Computed values

CHCCHCHC(ads) → CHCHC(ads) + CHC(ads) on ε-TaN(10-11) (N termination) by harmonic transition-state theory on r2SCAN+rVV10//rev-vdW-DF2 (remark: the same calculation in rev-vdW-DF2 missed its lab check on barriers; the barrier may be far too high, as the path may not begin at the reactant's lowest pose) → log10 of the forward rate constant in s⁻¹ (200 °C) -0.8, log10 of the forward rate constant in s⁻¹ (300 °C) 1.6, log10 of the forward rate constant in s⁻¹ (400 °C) 3.3, log10 of the backward rate constant in s⁻¹ (300 °C, per site at unit coverages) -1.3
otherwise H-terminated 4H-SiC(000-1) with bilayer steps, reaction AlCl3(g) → AlCl2* + Cl* (dissociative adsorption; AlCl2 goes to the Si atom and Cl to the C atom) at an atom of a step's edge and a top atom bonded to it (bare Si and bare C), 2.62 nm² supercell by RPBE//r2SCAN+rVV10 (remark: not checked against measurements) → adsorption energy before reaction (negative if bound) -2.16 eV, reaction energy (from the separated reactants to the product) -0.09 eV
perovskite cell of 8 SrTiO3 units with co-substitution of 1 Ti by Nb and 1 O by N, minimum-energy configuration among those sampled, fully optimized, P1 symmetry, a ≤ b ≤ c in pseudocubic notation, monodomain, clamped-cell response at 0 K by r2SCAN+rVV10 with PBEsol's Born charges and ε∞ (remark: this method missed its lab check; a very soft mode makes the permittivity uncertain along one axis; the cell is polar, so this may be a frozen ferroelectric's response; omits the quantum motion that keeps real SrTiO3 non-polar) → mean static permittivity 232, static permittivity along a 235, static permittivity along b 390, static permittivity along c 70.3
reaction Al(C2H5)(dmap)* → Al(C2H5)* + dmap* on Al/Ni-terminated NiAl(110), dmap: 1-dimethylamino-2-propoxide by rev-vdW-DF2 (remark: DFT didn't follow the whole path) → Al-O distance in the transition state (breaking bond) 2.82 Å, magnitude of the transition state's imaginary frequency (rigid slab) 99 cm-1, net Bader charge on the adsorbate in the transition state -0.17 e, zero-point correction to the forward barrier -0.04 eV
Al(C2H5)2Cl adsorbed on Al-terminated Al3Ti(110) by rev-vdW-DF2 (remark: some starts fell apart, so it may be short-lived) → zero-point energy change on adsorption -0.01 eV, net Bader charge on the adsorbate -0.66 e, work function change on adsorption (one adsorbate per 1.4 nm²) 0.18 eV, highest harmonic wavenumber of the adsorbate 3007 cm-1
aqueous-phase ligand exchange between [As(OH)3] and C3H4O4 yielding [As(C3H3O4)(OH)2] + H2O, ligand, in any protonation state: malonate by PBE0-D3(BJ)/SMD//B3LYP-D4 with no outer waters (remark: not checked against measurements, and ωB97M-V/SMD's mean absolute error on binding constants is 8.1 log units) → log10 of the equilibrium constant at 25 °C -0.9
the reaction Zn(C2H5)2* + MoOF4* → Zn(C2H5)2F* + MoOF3* on Mo(110) by rev-vdW-DF2 (remark: this method missed its lab check; the barrier may be too low, as DFT didn't follow the whole path) → activation barrier from the separately adsorbed reactants 0.28 eV
dissociation of gas-phase CHF2OCH3⁺ into CH3OCF2⁺ and H, parent molecule: difluoromethyl methyl ether by ωB97M-V//ωB97X-D3(BJ) (remark: not checked against measurements) → dissociation energy at 0 K 0.56 eV
am-In2O3, O atom (bonded to 4 In; 3.69 Å from the defect) at interstitial H (charge +1; as a hydroxyl; nearest metals In at 2.6 Å, In at 2.6 Å, In at 2.8 Å, In at 2.8 Å and In at 3.5 Å) by r2SCAN (remark: not checked against measurements; a learned potential made the glass; without the cell's charged background, about 0.2 eV higher per unit of positive charge; with the core hole its sign may differ) → initial-state O 1s binding-energy shift (relative to its element's mean in the defect-free film) -0.16 eV, initial-state O 1s binding-energy shift (relative to the same atom without the defect) 0.08 eV
gas-phase reaction SiCl3N(CH3)2 → CH3NCH2 + SiHCl3 by transition-state theory on ωB97M(2)//PBE0-D3(BJ) with Lindemann falloff (remark: the same calculation in ωB97M-V missed its lab check on main-group rates) → log10 of the rate constant in s⁻¹ (300 °C, in 100 Pa of N2) -16.6
Al in place of one Si atom in the top plane of the Mo/Si-terminated tetragonal MoSi2(110) surface by r2SCAN+rVV10 on rescaled rev-vdW-DF2 geometries (remark: the same calculation in rev-vdW-DF2 missed its lab check on pure metals) → substitution energy (Al taken from solid Al, Si returned to solid Si) -0.28 eV, segregation energy (from the like site 4.5 Å deep, negative if this site is favored) -0.43 eV
a-InGaZnO4 (cooling rate 3 K/ps), metal atom (of those within 4 Å) whose 1s level changes most at interstitial H (charge +1) by HSE06 ΔSCF on r2SCAN geometries (remark: not checked against measurements; a learned potential made the glass; without the cell's charged background, about 0.2 eV higher per unit of positive charge; some sites include a lasting rearrangement of the glass) → core-level In 3d binding-energy shift (relative to its element's mean in the defect-free film, mean over the 7 sites where it's bonded to 5 O) 0.42 eV, core-level In 3d binding-energy shift (relative to its element's mean in the defect-free film, mean over the 8 sites where it's bonded to 6 O) 0.08 eV
single Cu adatom at an Sn-substituted close-packed step of Cu(100), with every second edge atom replaced by Sn by transition-state theory on r2SCAN+rVV10 (remark: this method missed its lab check on barriers; the adatom is metastable, as it's lower once it enters or rearranges the surface; the added element's arrangement is assumed) → rate per path of hopping along the step's foot (25 °C) 280000 s⁻¹, rate per path of hopping along the step's foot (100 °C) 7.4e+06 s⁻¹, rate per path of hopping along the step's foot (250 °C) 3.1e+08 s⁻¹, rate per path of hopping along the step's foot (400 °C) 2.4e+09 s⁻¹
amorphous mixed oxide of indium, gallium and zinc in the atomic proportions 1:3:6, O atom (of a hydroxyl; neighbours Ga at 1.90 Å (which has 4 O), Zn at 2.08 Å (4 O), Zn at 2.18 Å (4 O); H at 1.005 Å; 1.01 Å from the defect) at interstitial H (charge -1; as a hydroxyl; nearest metals Ga at 2.3 Å, Zn at 2.4 Å, Zn at 2.7 Å, Zn at 2.8 Å and In at 3.0 Å) by r2SCAN (remark: such values missed their lab check; a learned potential made the glass; metals trap two of the electrons, and in HSE06 such forms are almost never as stable as charge +1) → quadrupole coupling C_Q of ¹⁷O -3.92 MHz, field-gradient asymmetry η 0.74
aqueous cleavage of the Si-O bond of Si(OH)3-OH by HF with acetic acid, microsolvated by 3 additional H2O, c(preassociated etchant) = 1 mol/L, associative path by PBE0-D3(BJ)/SMD//B3LYP-D4 (remark: this method missed its lab check; the change with temperature is unreliable) → log10 of the Eyring rate per bond in s⁻¹ (80 °C, 1 mol/L of preassociated etchant) 4.2
aqueous [Al(NO3)(H2O)5]²⁺, octahedral, singlet, ligand bound by 1 O; ligand, in any protonation state: nitrate by B3LYP-D4/C-PCM with 12 explicit outer waters → mean bond length from Al to the ligand's O 1.971 Å, mean bond length from Al to water 1.896 Å, number of hydrogen bonds donated to the outer waters 9, number of hydrogen bonds accepted from the outer waters 1